tetragonal iron disilicide by PBEsol+DMFT → largest paramagnetic-state d-shell local moment at long times 0.195 μB, largest instantaneous d-shell moment m_inst 1.573 μB
YAgSe2 (space group P-421m) by HSE06 hybrid DFT → lattice constant a 6.777 Å, length of lattice vector c 4.279 Å, crystallographic density Dx 5.994 g/cm³, average nearest-neighbour interatomic distance 2.746 Å, smallest interatomic separation 2.710 Å; vs experiment: YAgSe2 (orthorhombic, AgErSe2 type, P212121): density 5.79 g/cm³ (X-ray density)
Co2Pu (space group Fd-3m), ruthenium substitutional on cobalt (Ru_{Co}), dopant: Ru, 25% by mBEEF (remark: doubtful) → DOS within ~0.4 eV of EF 1.906 states/eV per atom, spin polarisation in the vicinity of the Fermi level 76.80 %, total magnetization of the cell 6.1 μB, maximum site-projected spin moment 5.416 μB
Cr2ReO6 (space group P4_2/mnm), (101)-oriented surface, 8.0 Å thick by r2SCAN meta-GGA → maximum site-projected spin moment 2.496 μB
BiSn2Au3 (space group P2_1/m), (010)-oriented surface, 4.2 Å thick by WC → DOS within ~0.2 eV of EF 0.405 states/eV per atom
CrPSe4 (space group P-1), neutral Se vacancy (site 2 of 4), 36-atom cell, from the pure elements by DFT-LDA (remark: doubtful: it includes the strain energy of another functional's geometry) → ΔEf 0.74 eV
Ag8Au3 (space group C2/m), (100)-oriented surface, 13.1 Å thick by HISS → work function φ 4.21 eV
TiSrF5 (space group C2/c), neutral fluorine interstitial (F_{i}), 28 atoms per supercell by mBEEF → calculated max. energy gap near EF 4.471 eV, calculated energy of the lowest unoccupied state relative to the highest occupied state 0.000 eV
VAu3 (space group P4/nmm), (100) surface, 9.3 Å film by SevenNet-l3i5 (machine-learned potential) → γ_surf 1.21 J m-2
ZnCd3S3Te (space group R3m) by PBEsol+D3(BJ) → calculated band gap 0.71 eV
PdCu2GeSe4 (space group I-42m), chlorine substitutional on selenium (Cl_{Se}), substitution level 1/16 by r2SCAN meta-GGA → lattice constant a 5.775 Å, length of lattice vector c 10.46 Å, mean dopant-site bond length (CN = 4) 2.793 Å, relative change in volume per atom 0.466 %
Sn4AuSb (space group C2/c), (001)-oriented surface, 11.8 Å thick by DFT (PBEsol) → γ_surf 0.40 J m-2
Cr4Fe (space group C2/m) by MEAM (force field) → bulk modulus B 190 GPa
Be12Au (space group I4/mmm) by HSE06 hybrid DFT → DOS within ~0.4 eV of EF 0.192 states/eV per atom
BaCuZnAl (space group R3m), neutral H interstitial, 32-atom cell, from the pure elements by r2SCAN meta-GGA → ΔEf -0.75 eV
Ag2CaGeF8 (space group Cmmm), (010)-oriented surface, 3.8 Å thick by MS-B86bl → VBM depth below vacuum 6.29 eV
NiTa3 (space group Pm-3n), hafnium substitutional on tantalum (Hf_{Ta}), substitution level 1/24 by HSE06 hybrid DFT → substitution energy 0.02 eV
FeCsS2O8 (space group P-3), neutral oxygen vacancy (V_{O}) (2-fold site), 36 atoms per supercell by DFT (PBEsol) (remark: not the ground state) → total magnetization of the cell 15 μB, maximum site-projected spin moment 3.888 μB
Cu2PSe4 (space group I-42m), (101)-oriented surface, 4.8 Å thick by HISS → DOS within ~0.2 eV of EF 0.466 states/eV per atom
AuRbC2 (space group P4/mmm), (110)-oriented surface, 15.8 Å thick by DFT-LDA (remark: doubtful: it includes the strain energy of another functional's geometry) → γ_surf 0.27 J m-2
AuAgBaF12 (space group Pmm2) by r2SCAN+D4 → calculated band gap 1.21 eV
GaZn3O4 (space group I-42m), neutral gallium vacancy (V_{Ga}), 32 atoms per supercell by r2SCAN meta-GGA → DOS within ~0.4 eV of EF 0.047 states/eV per atom
Mo2Zn9Al3 (space group P-3m1), neutral Zn-on-Mo antisite, 42-atom cell by DFT-LDA (remark: doubtful: the average over energy may be far from the value at the Fermi level itself, and can even change the other way) → DOS within ~0.4 eV of EF 0.269 states/eV per atom
SnCd3Pb4Se8 (space group Pm), neutral tin interstitial (Sn_{i}), 32 atoms per supercell by DFT-LDA (remark: doubtful: a label or description may not fit the structure that was computed) → calculated energy of the lowest unoccupied state relative to the highest occupied state 0.000 eV